DFT results

With r2SCAN on HSE06 geometries, we obtain for a nearest-neighbor La_Hf–Hᵢ pair in monoclinic hafnium oxide in No. 14 (charge -1, spin 1/2, about C1 symmetry, nucleus: O with 4 Hf at 2.12 to 2.22 Å, 2.15 Å from the atom with the most spin) (remark: this charge is never the stable one) a quadrupolar coupling constant χ of oxygen-17 of -0.96 MHz and a net spin within the atom's Voronoi cell of 0.046 electrons.
With r2SCAN on HSE06 geometries, we obtain for a nearest-neighbor Mg_Si–V_O pair in alpha-quartz silica in No. 154 (charge -1, spin 1/2, about C1 symmetry, nucleus: O with 1 Si at 1.56 Å and 1 Mg at 1.85 Å, 3.99 Å from the atom with the most spin) a quadrupolar coupling constant χ of oxygen-17 of -2.58 MHz and a net spin within the atom's Voronoi cell of 0.013 electrons.
Calculations on a nearest-neighbor Hf_In–V_Zn pair in IGZO in No. 10 (Ga and Zn ordered in rows, charge 0, spin 1/2, on the In site with 6 O at a mean 2.19 Å, about C1 symmetry, nucleus: O with 2 Ga at 1.86 to 2.18 Å and 2 Zn at 2.01 to 2.02 Å, 2.53 Å from the atom with the most spin) with r2SCAN on HSE06 geometries (remark: this charge is never the stable one) yield a quadrupolar coupling constant χ of oxygen-17 of -2.73 MHz and a net spin within the atom's Voronoi cell of 0.096 electrons.
With r2SCAN on HSE06 geometries, we obtain for V_Si in hafnon (hafnium silicate) (charge -1, spin 1/2, about C1 symmetry, nucleus: O with 1 O at 1.31 Å, part of the defect and with the most spin) a quadrupolar coupling constant χ of oxygen-17 of 18.7 MHz and a net spin within the atom's Voronoi cell of 0.651 electrons.
With r2SCAN on HSE06 geometries, we obtain for Cu on Zr's site in monoclinic ZrO2 in P21/c (charge +2, spin 3/2, about C1 symmetry, nucleus: O with 1 Cu at 1.84 Å and 2 Zr at 2.36 to 2.42 Å, with the most spin) (remark: a lower, rearranged state exists; the ground state is unsure) a quadrupolar coupling constant χ of oxygen-17 of -10.1 MHz and a net spin within the atom's Voronoi cell of 0.797 electrons.
With r2SCAN on HSE06 geometries, we obtain for a nearest-neighbor F_O–V_O pair in α-alumina (charge 0, spin 1/2, about C1 symmetry, nucleus: O with 4 Al at 1.85 to 2.01 Å, 3.06 Å from the atom with the most spin) a quadrupolar coupling constant χ of oxygen-17 of 2.42 MHz and a net spin within the atom's Voronoi cell of 0.043 electrons.
Calculations on a nearest-neighbor Ge_Ga–V_Ga pair in β-gallium oxide (charge 0, spin 1, on the Ga site with 4 O at a mean 1.84 Å and the Ga site with 4 O at a mean 1.84 Å, about C2h symmetry, nucleus: O with 2 Ga at 1.98 Å, with the most spin, mean of 2 alike) with r2SCAN on HSE06 geometries yield a quadrupolar coupling constant χ of oxygen-17 of -14.1 MHz and a net spin within the atom's Voronoi cell of 0.900 electrons.
Calculations on a nearest-neighbor V_O–V_O pair in magnesium oxide in No. 225 (charge +1, spin 1/2, about D2h symmetry, nucleus: O with 6 Mg at 2.09 to 2.13 Å, 2.09 Å from the atom with the most spin, mean of 8 alike) with r2SCAN on HSE06 geometries yield a quadrupolar coupling constant χ of oxygen-17 of -0.48 MHz and a net spin within the atom's Voronoi cell of 0.015 electrons.
With r2SCAN on HSE06 geometries, we obtain for a nearest-neighbor P_Si–Oᵢ pair in 4H-silicon carbide (4H polytype, charge 0, spin 1/2, on the hexagonal site of Si, about Cs symmetry, nucleus: O with 1 C at 1.41 Å and 1 P at 1.59 Å, part of the defect, 1.59 Å from the atom with the most spin) (remark: this charge is never the stable one) a quadrupolar coupling constant χ of oxygen-17 of -9.66 MHz and a net spin within the atom's Voronoi cell of 0.016 electrons.
With r2SCAN on HSE06 geometries, we obtain for Ti_Hf in HZO in No. 7 (polar orthorhombic phase, Hf and Zr in alternate (001) planes, charge -2, spin 1, about C1 symmetry, nucleus: O with 2 Zr at 2.09 to 2.21 Å, 1 Hf at 2.13 Å and 1 Ti at 2.26 Å, 2.26 Å from the atom with the most spin) a quadrupolar coupling constant χ of oxygen-17 of -1.34 MHz and a net spin within the atom's Voronoi cell of 0.035 electrons.